Sc (Fm-3m, #225) by PBEsol -> VRH Poisson's ratio 0.296, longitudinal acoustic velocity (polycrystalline average) 5.287 km/s, polycrystalline transverse sound velocity 2.845 km/s, ΘD (elastic) 329.7 K [experimental value: Sc (P63/mmc): Poisson's ratio 0.27 (polycrystal, 298 K), longitudinal speed of sound 5.57 km/s, transverse speed of sound 3.07 km/s; Sc (phase not stated): Debye temperature 360 K (calorimetric, from low-temperature heat capacity)]